HSE06 run on LuYAsSb [No. 160] finished: K0 = 73 GPa